First-principles data

According to r2SCAN+rVV10 with HSE06 band edges, the TiN(100)/1L SnSe junction (remark: the sheet didn't stay whole; this method failed a lab check: a barrier's change between two contacts, against spectra) has an n-type Schottky barrier height of 0.0389 eV and a p-type Schottky barrier height of 1.51 eV. According to r2SCAN+rVV10 with HSE06 band edges, P4/mbm Mo3B2(110) on P-3m1 MgO2H2(0001) (remark: this method failed a lab check: a barrier's change between two metals on one substrate) has an n-type Schottky barrier height of 2.42 eV and a p-type Schottky barrier height of 4.12 eV. According to r2SCAN+rVV10 with HSE06 band edges, the PtCoO2(01-12)/MgSb2O6(001) interface, coincidence cell 2 (remark: this method failed a lab check: a barrier's change between two metals on one substrate) has an n-type Schottky barrier height of 1.06 eV and a p-type Schottky barrier height of 2.21 eV. According to r2SCAN+rVV10 with HSE06 band edges, the Rh(111)/CuBSe2(103) interface (remark: this method failed a lab check: a barrier's change between two metals on one substrate) has an n-type Schottky barrier height of 1.28 eV and a p-type Schottky barrier height of 1.07 eV. At the r2SCAN with HSE06 band edges level, Ti5Si3 on CdS(0001) (remark: this method failed a lab check: a barrier's change between two contacts on one III–V crystal; this method failed a lab check: a barrier's change between two nitrides or other such compounds on Si or Ge) shows an n-type Schottky barrier height of -0.844 eV and a p-type Schottky barrier height of 3.01 eV. At the r2SCAN+rVV10 with HSE06 band edges level, the Ni3Si(111)/hexagonal BN(0001) interface (remark: this method failed a lab check: a barrier's change between two metals on one substrate) shows an n-type Schottky barrier height of 2.09 eV and a p-type Schottky barrier height of 3.43 eV. At the r2SCAN+rVV10 with HSE06 band edges level, the WSi2(110)/Ge(111) interface (remark: this method failed a lab check: a barrier's change between two metals on one substrate) shows an n-type Schottky barrier height of 0.807 eV and a p-type Schottky barrier height of -0.136 eV. At the r2SCAN with HSE06 band edges level, the Ni3Ge–Si(111) interface shows an n-type Schottky barrier height of 0.598 eV and a p-type Schottky barrier height of 0.521 eV. According to r2SCAN+rVV10 with HSE06 band edges, the FeAl3Si2(001)/LaOBr(001) interface (remark: this method failed a lab check: a barrier's change between two metals on one substrate) has an n-type Schottky barrier height of 1.11 eV and a p-type Schottky barrier height of 3.92 eV. According to r2SCAN+rVV10 with HSE06 band edges, Fm-3m NdSe(100) on F-43m SiGe(110) (remark: this method failed a lab check: a barrier's change between two metals on one substrate; 4f levels left out) has an n-type Schottky barrier height of 1.03 eV and a p-type Schottky barrier height of -0.0185 eV. According to r2SCAN+rVV10 with HSE06 band edges, the In(110)/SrS(100) interface (remark: this method failed a lab check: a barrier's change between two metals on one substrate) has an n-type Schottky barrier height of 1.25 eV and a p-type Schottky barrier height of 2.17 eV. According to r2SCAN+rVV10 with HSE06 band edges, Ce(001)/LiF(110) has an n-type Schottky barrier height of 4.05 eV. At the r2SCAN+rVV10 with HSE06 band edges level, the Cu(111)/MgI2(0001) interface (remark: this method failed a lab check: a barrier's change between two metals on one substrate) shows an n-type Schottky barrier height of 1.14 eV and a p-type Schottky barrier height of 3.00 eV. According to r2SCAN with HSE06 band edges, Ta on CdSe(0001) (remark: this method failed a lab check: a barrier's change between two contacts on one III–V crystal; this method failed a lab check: a barrier's change between two nitrides or other such compounds on Si or Ge) has an n-type Schottky barrier height of -0.459 eV and a p-type Schottky barrier height of 1.87 eV. At the r2SCAN+rVV10 with HSE06 band edges level, the Au(100)/PbCl2(100) interface, coincidence cell 3 (remark: this method failed a lab check: a barrier's change between two metals on one substrate) shows an n-type Schottky barrier height of 1.34 eV and a p-type Schottky barrier height of 2.92 eV. According to r2SCAN+rVV10 with HSE06 band edges, the YNi2(111)/LiCl(100) interface, coincidence cell 2 (remark: this method failed a lab check: a barrier's change between two metals on one substrate) has an n-type Schottky barrier height of 2.58 eV and a p-type Schottky barrier height of 5.31 eV. At the r2SCAN+rVV10 with HSE06 band edges level, Pm-3m FeCo(110) on Pnma SrZrO3(001) (remark: this method failed a lab check: a barrier's change between two metals on one substrate) shows an n-type Schottky barrier height of 0.938 eV and a p-type Schottky barrier height of 4.37 eV. At the r2SCAN+rVV10 with HSE06 band edges level, the NiSi(111)/tetragonal GeO2(100) interface (remark: this method failed a lab check: a barrier's change between two metals on one substrate) shows an n-type Schottky barrier height of -0.0228 eV and a p-type Schottky barrier height of 3.77 eV. According to r2SCAN+rVV10 with HSE06 band edges, Pnma TiSi(210) on Fm-3m CaO(100) (remark: this method failed a lab check: a barrier's change between two metals on one substrate) has an n-type Schottky barrier height of 1.55 eV and a p-type Schottky barrier height of 3.77 eV. At the r2SCAN+rVV10 with HSE06 band edges level, the MoB(001)/CaO(100) interface (remark: this method failed a lab check: a barrier's change between two metals on one substrate) shows an n-type Schottky barrier height of 2.56 eV and a p-type Schottky barrier height of 2.75 eV. According to r2SCAN+rVV10 with HSE06 band edges, the Ir(111)/LiF(100) interface, coincidence cell 2 (remark: this method failed a lab check: a barrier's change between two metals on one substrate) has an n-type Schottky barrier height of 7.22 eV and a p-type Schottky barrier height of 4.63 eV. At the r2SCAN+rVV10 with HSE06 band edges level, the Ni(100)/1L GaSe junction (remark: this method failed a lab check: a barrier's change between two contacts, against spectra) shows an n-type Schottky barrier height of 0.938 eV and a p-type Schottky barrier height of 2.05 eV. According to r2SCAN with HSE06 band edges, the Na–InAs(110) interface (remark: this method failed a lab check: a barrier's change between two contacts on one III–V crystal; this method failed a lab check: a barrier's change between two nitrides or other such compounds on Si or Ge) has an n-type Schottky barrier height of -0.696 eV and a p-type Schottky barrier height of 0.945 eV. According to r2SCAN+rVV10 with HSE06 band edges, the TiN(100)/CuCrO2(1-102) interface (remark: this method failed a lab check: a barrier's change between two metals on one substrate) has an n-type Schottky barrier height of 0.903 eV and a p-type Schottky barrier height of 2.36 eV. According to r2SCAN+rVV10 with HSE06 band edges, V(110)/polar orthorhombic hafnia-type ZrO2(110) has an n-type Schottky barrier height of 1.14 eV. At the r2SCAN+rVV10 with HSE06 band edges level, the MoSi2(110)/1L ZrSe2 junction (remark: this method failed a lab check: a barrier's change between two contacts, against spectra) shows an n-type Schottky barrier height of 0.304 eV and a p-type Schottky barrier height of 0.739 eV. At the r2SCAN with HSE06 band edges level, the Ti5Si3–CdSe(10-10) interface (remark: this method failed a lab check: a barrier's change between two contacts on one III–V crystal; this method failed a lab check: a barrier's change between two nitrides or other such compounds on Si or Ge) shows an n-type Schottky barrier height of -0.0946 eV and a p-type Schottky barrier height of 1.51 eV. According to r2SCAN+rVV10 with HSE06 band edges, the Ti(10-10)/HfSiO4(110) interface (remark: this method failed a lab check: a barrier's change between two metals on one substrate) has an n-type Schottky barrier height of 1.95 eV and a p-type Schottky barrier height of 5.34 eV. At the r2SCAN+rVV10 with HSE06 band edges level, P213 PtAl(100) on Fm-3m CaO(100) (remark: this method failed a lab check: a barrier's change between two metals on one substrate) shows an n-type Schottky barrier height of 1.66 eV and a p-type Schottky barrier height of 3.65 eV. At the r2SCAN+rVV10 with HSE06 band edges level, Pm-3m TbHg(110) on Ia-3 In2O3(110) (remark: this method failed a lab check: a barrier's change between two metals on one substrate; 4f levels left out) shows an n-type Schottky barrier height of -0.359 eV and a p-type Schottky barrier height of 2.96 eV. According to r2SCAN+rVV10 with HSE06 band edges, the tetragonal MoO2(100)/cubic ZnS(110) interface (remark: this method failed a lab check: a barrier's change between two metals on one substrate) has an n-type Schottky barrier height of 2.90 eV and a p-type Schottky barrier height of 0.506 eV. At the r2SCAN+rVV10 with HSE06 band edges level, Pm-3m TbZn(110) on P63mc GaN(11-20) (remark: this method failed a lab check: a barrier's change between two metals on one substrate; 4f levels left out) shows an n-type Schottky barrier height of 1.12 eV and a p-type Schottky barrier height of 2.08 eV.